Simulation summary

r2SCAN meta-GGA gives interstitial H in amorphous In-Mg oxide (In:Mg = 5:1) (remark: a learned potential made the glass; not checked against measurements; the RPA puts such levels lower in energy) a standard deviation across samples of the (+1/-1) charge transition level, using the most stable site for each charge state (hydride only for charge -1) of 0.11 eV.

HISS gives V_O in amorphous Ga-Zn-O (Ga:Zn = 5:1 at. ratio) (remark: a learned potential made the glass; not checked against measurements) a standard deviation among samples of the (+2/0) adiabatic transition level, each charge's most stable site of 0.13 eV.